First-principles data

CHKN2 [P212121], (011) surface, ending in H over H and N / r2SCAN+rVV10 / surface energy 0.3 J/m²
tetragonal Y4Si2O7S3 [No. 141], Zr_Y, 16g position, fractional coordinates 0.17, 0.42, 0.88, growth environment where the defect forms most readily / r2SCAN with HSE06 band edges (remark: further charges may be stable) / charge-state +1 formation energy (EF at the VB maximum) -0.99 eV / charge-state -1 formation energy (EF at the VB maximum) 5.00 eV
InGaZnO4 [P2/m], N on O's site next to a vacancy of In, an ordered alloy / PBE0 / (1+/0) donor level above the valence band 2.69 eV / (0/3−) transition level above the valence band 2.91 eV
PtO2N2 [R-3m], O vacancy / DD-RSH-CAM / (0/1−) acceptor level above the valence band 2.57 eV / (0/1−) acceptor level below the conduction band 2.19 eV / (1−/2−) double acceptor level above the valence band 4.01 eV / (1−/2−) double acceptor level below the conduction band 0.74 eV
orthorhombic BaHgSe2 [No. 26], V_Se, 2a site at x = 0, y = 0.23, z = 0.62, growth conditions giving the lowest defect formation energy / r2SCAN+rVV10 with HSE06 band edges (remark: further charges may be stable) / charge-state +2 formation energy (EF at the VB maximum) -0.51 eV / charge-state +1 formation energy (EF at the VB maximum) 0.75 eV / charge-state 0 formation energy (EF at the VB maximum) 1.50 eV / charge-state -1 formation energy (EF at the VB maximum) 2.68 eV / charge-state -2 formation energy (EF at the VB maximum) 3.73 eV
monoclinic Cd2Mn3O8 [No. 12], (110)-oriented surface, O-terminated, with O and Cd beneath, from the bulk band edges / HSE06 / IP 7.3 eV
alpha-bismuth selenide, V_Se, crystallographic site 6c, frac. coords. [0, 0, 0.21] / r2SCAN+rVV10 with HSE06 band edges (remark: further charges may be stable) / (2+/0) transition level above the valence band 0.53 eV / (2+/0) transition level below the conduction band 0.29 eV
BiS2 [C2/m] / r2SCAN+rVV10 / exfoliation energy 22.6 meV/Å^2 / energy of exfoliation 114 meV atom⁻¹ / monolayer IP 5.89 eV
tetragonal MgSnSb2 [No. 122] / r2SCAN+rVV10 with HSE06 band edges / p-type pinning level above the valence band edge 0.14 eV / n-type pinning energy below the conduction band minimum 0.01 eV
zinc-blende Si0.5Ge0.5, V_Si-As_Si complex, ordered alloy / HSE06 (remark: As_Si–v_Si(+1) can rearrange into a lower defect) / association energy ((As_Si-V_Si)^{1+} formed from As_Si^{1+} + V_Si^{0}, energy cost of separating the pair) 0.14 eV
Ba3MnSn2O9 [P-3m1], (0001) surface, ending in Sn over BaO3, from the bulk band edges / r2SCAN+U / IP 5.7 eV
monoclinic SnGeS3 [No. 14], (110)-oriented surface, Sn-terminated, with S beneath, from the bulk band edges / r2SCAN+rVV10 / IP 5.1 eV
ZnSnAsP [I212121], O on P's site / HSE06 / (1+/1−) transition level above the valence band 0.75 eV / (1+/1−) transition level below the conduction band 0.39 eV
cubic Ni2Sc2O7 [No. 227] / r²SCAN / cell volume per atom 10 A^3/atom
hexagonal Sr2(NO3)(OH)3 [No. 189], S_O, Wyckoff position 3f (0.81, 0, 0) / r2SCAN with HSE06 band edges (remark: further charges may be stable) / (2+/0) transition level above the valence band 1.54 eV / (2+/0) transition level below the conduction band 3.20 eV
Sc7CBr12 [R3], neutral Br vacancy, site 9b at 0.19 0.05 0.14, Br-rich / r2SCAN+rVV10 / ΔEf 3.9 eV
rhombohedral BiScO3 (bismuth scandate) [No. 161], N_O / r2SCAN with HSE06 band edges (remark: further charges may be stable) / unpaired electron count at charge +3 0.00 / unpaired electron count at charge 0 1 / unpaired electron count at charge -1 0.00
Ti3CuO [Cmcm], (010) surface, ending in half a plane of O over Ti / r²SCAN / vertical relaxation of surface oxygen (negative towards the centre of the slab) -0.18 Å
rhombohedral In6IrO12 [No. 148], oxygen vacancy hopping, ion charge: -2, path: the easiest / r2SCAN on a learned potential's paths / activation energy for migration 1.02 eV
rhombohedral Na3VO4·3H2O [No. 146], self-trapped electron polaron / r²SCAN / energy gain of the trapped state over the delocalized state 1.13 eV / trap level below the conduction band edge 2.42 eV / lattice distortion energy 1.29 eV
tetragonal LaAuAl3 [No. 107], (001)-oriented surface, terminated by half a plane of La, with Au beneath / r²SCAN / vacuum work function 2.2 eV
La6Mg23Sb [Fm-3m], (100) surface, ending in 4 Mg over La and, on the other side, ending in 4 Mg over La4Mg3Sb / r²SCAN / mean surface energy γ 0.92 J/m² / mean direction-averaged surface stress (tensile positive) 0.2 N/m
LiMg4Os2H13 [P63/mmc], interstitial H, in equilibrium with the phases into which the crystal would decompose / r2SCAN with HSE06 band edges / E_form (EF at midgap) 0.85 eV
monoclinic Be2Si2As3P [No. 5], Nb_Si / DD-RSH-CAM / (1+/0) donor level above the valence band 0.35 eV / (1+/0) donor level below the conduction band 1.30 eV / (0/1−) acceptor level above the valence band 1.17 eV / (0/1−) acceptor level below the conduction band 0.48 eV